When monoclinic Bi5KS8 [Cm] is calculated with hybrid DFT (HSE06) (remark: with spin-orbit coupling), the energy relative to competing phases is 44 meV per atom.
When orthorhombic ordered CdTe0.25Se0.75 [Pmm2] (gap: HSE06, wavelength: 589, thickness: 500) is calculated with DFT (r2SCAN), the computed Kane energy EP of the lowest direct interband transition is 2.46 eV.